α-cristobalite SiO2(101) with 4.9 NH2 per nm², gain peak (mostly the bend of NH bonded to two Si) in the infrared difference spectrum (after less before, reacting groups only, field normal to the surface, 20 cm-1 line width) of the step N-H* + SiMe3(NMe2) → N-SiMe3* + HNMe2, 1.6 nm² cell by r²SCAN+rVV10 (remark: not checked against measurements; one of several forms of this termination; the product may have lower forms) -> IR intensity gained per cell (single-line equivalent at equal height) 110 km/mol
2×1-reconstructed (100) face of silicon with one hydrogen atom chemisorbed on every dimer atom, gain peak (mostly the C-C stretch of CH bonded to two C and Ru; the higher in wavenumber of 2 such) in the infrared difference spectrum (after less before, reacting groups only, field normal to the surface, 20 cm-1 line width) of the step Si-H* + RuCp2 → Si-Ru(C5H5)* + CpH, 1.2 nm² cell by r²SCAN+rVV10 (remark: not checked against measurements; this method's intensities are noisy on Si and Ge, and weak ones by twofold or more; the product may have lower forms) -> IR intensity gained per cell (single-line equivalent at equal height) 1.5 km/mol